Computed values

r2SCAN predicts that tetragonal Y<sub>2</sub>ScAlO<sub>6</sub> in P4<sub>2</sub> has a net spin moment of 0.00 Bohr magnetons per atom. r2SCAN gives tetragonal V<sub>2</sub>W<sub>2</sub>Re in I4/mmm a net spin moment of 0.00 Bohr magnetons per atom. r2SCAN predicts that TiNi9Ge2 in P-3m1 has a net spin moment of 0.00 Bohr magnetons per atom. r2SCAN predicts that orthorhombic RaLaFe<sub>2</sub>O<sub>5</sub> in Pmm2 has a net spin moment of 0.00 Bohr magnetons per atom. r2SCAN gives tetragonal Er<sub>2</sub>RuIr in P4/mmm (remark: 4f moments left out) a net spin moment of 0.00 Bohr magnetons per atom. r2SCAN predicts that tetragonal Ba<sub>2</sub>BeSi<sub>2</sub>O<sub>7</sub> in P-42<sub>1</sub>m has a net spin moment of 0.00 Bohr magnetons per atom. r2SCAN gives monoclinic LiHo<sub>2</sub>Pt<sub>3</sub> in C2/m (remark: 4f moments left out) a net spin moment of 0.00 Bohr magnetons per atom. r2SCAN gives tetragonal NdMnAsO in P4/nmm (remark: 4f moments left out) a net spin moment of 0.00 Bohr magnetons per atom. r2SCAN gives tetragonal CaSc<sub>6</sub>Bi<sub>3</sub> in P4mm a net spin moment of 0.21 Bohr magnetons per atom. r2SCAN gives Ti4Ni2O in Fd-3m a net spin moment of 0.44 Bohr magnetons per atom. r2SCAN gives orthorhombic ZrCoSi in Pnma (remark: the magnetic order is undecided) a net spin moment of 0.27 Bohr magnetons per atom. r2SCAN predicts that monoclinic Sr<sub>2</sub>InSbO<sub>6</sub> in P2<sub>1</sub>/c has a net spin moment of 0.00 Bohr magnetons per atom. r2SCAN predicts that rutile SnO<sub>2</sub> has a net spin moment of 0.00 Bohr magnetons per atom. r2SCAN predicts that Hf4Ga2N in P4/mmm has a net spin moment of 0.00 Bohr magnetons per atom. r2SCAN predicts that D019 ZrNi<sub>3</sub> has a net spin moment of 0.00 Bohr magnetons per atom. r2SCAN gives Na3CuTa2Sb2O12 in P42/n a net spin moment of 0.00 Bohr magnetons per atom. r2SCAN predicts that tetragonal ordered Ir<sub>2</sub>ZnGa<sub>0.5</sub>Al<sub>0.5</sub> in P4/mmm has a net spin moment of 0.00 Bohr magnetons per atom. r2SCAN predicts that orthorhombic Zn<sub>4</sub>BeSi<sub>2</sub>O<sub>8</sub>(O<sub>2</sub>) in C222<sub>1</sub> has a net spin moment of 0.00 Bohr magnetons per atom. r2SCAN predicts that hexagonal Hf<sub>2</sub>GaN in P6<sub>3</sub>/mmc has a net spin moment of 0.00 Bohr magnetons per atom. r2SCAN gives orthorhombic Zn<sub>3</sub>SiO<sub>4</sub>(O<sub>2</sub>) in C222<sub>1</sub> a net spin moment of 0.00 Bohr magnetons per atom. r2SCAN predicts that cubic Fe<sub>6</sub>Al<sub>2</sub>H in Fm-3m has a net spin moment of 1.61 Bohr magnetons per atom. r2SCAN gives Ti2AlN in P4/nmm a net spin moment of 0.00 Bohr magnetons per atom. r2SCAN predicts that triclinic ordered Hf<sub>0.5</sub>Zr<sub>0.5</sub>O<sub>2</sub> in P-1 has a net spin moment of 0.00 Bohr magnetons per atom. r2SCAN gives monoclinic PbYTaO<sub>6</sub> in P2<sub>1</sub>/c a net spin moment of 0.00 Bohr magnetons per atom. r2SCAN predicts that V2Re2C in P-3m1 has a net spin moment of 0.00 Bohr magnetons per atom. r2SCAN+rVV10 predicts that orthorhombic Zr<sub>6</sub>CuSn<sub>2</sub> in Cmcm (remark: the magnetic order is undecided) has a net spin moment of 0.00 Bohr magnetons per atom. r2SCAN predicts that orthorhombic Zr<sub>2</sub>W<sub>3</sub>Al in Amm2 has a net spin moment of 0.00 Bohr magnetons per atom. r2SCAN gives orthorhombic BiAlGe<sub>6</sub>O<sub>16</sub> in Pmmn a net spin moment of 0.00 Bohr magnetons per atom. r2SCAN predicts that rhombohedral CaHf<sub>3</sub>N<sub>4</sub> in R-3m has a net spin moment of 0.00 Bohr magnetons per atom. r2SCAN gives monoclinic HfO(OH)<sub>2</sub> in P2<sub>1</sub>/c a net spin moment of 0.00 Bohr magnetons per atom. r2SCAN gives hexagonal Zr<sub>4</sub>W<sub>2</sub>GaB<sub>10</sub> in P-6m2 a net spin moment of 0.00 Bohr magnetons per atom. r2SCAN gives cubic Mn<sub>2</sub>WAl in Fm-3m a net spin moment of 1.29 Bohr magnetons per atom.